{"compound": "LiMnCrF6", "space_group": "P-31c", "method": "r²SCAN+U", "mean Bader basin volume V_Bader of Li [Å^3]": 3.4, "mean Bader basin volume V_Bader of Mn [Å^3]": 10.1, "mean Bader basin volume V_Bader of Cr [Å^3]": 7.5, "mean Bader basin volume V_Bader of F [Å^3]": 13.8}
{"compound": "SrAuGe3", "space_group": "I4mm", "method": "DFT (r2SCAN)", "mean Bader basin volume V_Bader of Sr [Å^3]": 19.2, "mean Bader basin volume V_Bader of Au [Å^3]": 26.1, "mean Bader basin volume V_Bader of Ge [Å^3]": 21.1}
{"compound": "C20H12CuN2O4", "space_group": "C2/c", "method": "r²SCAN+rVV10", "mean Bader basin volume V_Bader of N [Å^3]": 12.4, "mean Bader basin volume V_Bader of H [Å^3]": 6.1, "mean Bader basin volume V_Bader of Cu [Å^3]": 10.4, "mean Bader basin volume V_Bader of C [Å^3]": 10.3, "mean Bader basin volume V_Bader of O [Å^3]": 16.7}
{"compound": "Sr3LaTe4", "space_group": "Cmmm", "method": "r²SCAN+rVV10", "mean Bader basin volume V_Bader of Sr [Å^3]": 20.4, "mean Bader basin volume V_Bader of La [Å^3]": 25.1, "mean Bader basin volume V_Bader of Te [Å^3]": 50.0}
{"compound": "La2CoSi3", "space_group": "Fmmm", "method": "DFT (r2SCAN)", "mean Bader basin volume V_Bader of La [Å^3]": 22.2, "mean Bader basin volume V_Bader of Co [Å^3]": 18.1, "mean Bader basin volume V_Bader of Si [Å^3]": 21.8}
{"compound": "MgGa5", "space_group": "P-62m", "method": "DFT (r2SCAN)", "mean Bader basin volume V_Bader of Mg [Å^3]": 6.6, "mean Bader basin volume V_Bader of Ga [Å^3]": 20.5}
{"compound": "Sr3SnN", "space_group": "P-1", "method": "r²SCAN+rVV10", "mean Bader basin volume V_Bader of Sr [Å^3]": 22.4, "mean Bader basin volume V_Bader of Sn [Å^3]": 57.4, "mean Bader basin volume V_Bader of N [Å^3]": 24.0}
{"compound": "Bi3Se4Br", "space_group": "C2/m", "method": "r²SCAN+rVV10", "mean Bader basin volume V_Bader of Bi [Å^3]": 25.0, "mean Bader basin volume V_Bader of Se [Å^3]": 30.4, "mean Bader basin volume V_Bader of Br [Å^3]": 33.4}
{"compound": "B3N3H3Br3", "space_group": "Pnma", "method": "r²SCAN+rVV10", "mean Bader basin volume V_Bader of B [Å^3]": 2.7, "mean Bader basin volume V_Bader of N [Å^3]": 17.9, "mean Bader basin volume V_Bader of H [Å^3]": 3.6, "mean Bader basin volume V_Bader of Br [Å^3]": 39.7}
{"compound": "Li4V3(CO3)6", "space_group": "P-1", "method": "r²SCAN+U", "mean Bader basin volume V_Bader of Li [Å^3]": 3.2, "mean Bader basin volume V_Bader of V [Å^3]": 8.7, "mean Bader basin volume V_Bader of C [Å^3]": 2.8, "mean Bader basin volume V_Bader of O [Å^3]": 13.8}
{"compound": "Na3Rh3TiS8", "space_group": "R-3m", "method": "DFT (r2SCAN)", "mean Bader basin volume V_Bader of Na [Å^3]": 9.3, "mean Bader basin volume V_Bader of Rh [Å^3]": 14.0, "mean Bader basin volume V_Bader of Ti [Å^3]": 8.9, "mean Bader basin volume V_Bader of S [Å^3]": 25.4}
{"compound": "uranium rhodium germanium", "space_group": "Pnma", "method": "DFT (r2SCAN)", "mean Bader basin volume V_Bader of U [Å^3]": 20.1, "mean Bader basin volume V_Bader of Rh [Å^3]": 19.5, "mean Bader basin volume V_Bader of Ge [Å^3]": 17.4}